{"compound": "Rb4AgF5", "space_group": "I4", "method": "r2SCAN", "⟨q_Bader⟩(Rb) [e]": 0.88, "⟨q_Bader⟩(Ag) [e]": 0.72, "⟨q_Bader⟩(F) [e]": -0.85}